First-principles data

When CrWO6 (P2_1) is calculated with PBEsol, the average distance from the Cr site to its 6 nearest neighbors is 1.896 Å.

We ran PBE on CrNb2ZrN4 (Cm) and found that its average distance from the Cr site to its 6 nearest neighbors is 2.147 Å.